DFT results

formula & symmetry & case & observed & theory & calculated VBM–CBM gap [eV] \\
\hline
Ca3ZrTiRuO9 & Amm2 & - & - & DFT-r2SCAN & 0.00 \\
NbMoO₅ & P4/n, #85 & with the lattice vectors of VMoO₅ & - & PBEsol+DMFT & 0.00 \\
pyrochlore-type La₂Zr₂O₇ & - & biaxial ε∥ = -1%, (001) plane & - & HISS & 6.44 \\
CuAl2-type AgIn₂ & - & -1.5% uniaxial deformation along [001] & unstrained AgIn2 (C16, I4/mcm): band gap 0 eV (a metal, no gap) & DFT-r2SCAN & 0.00 \\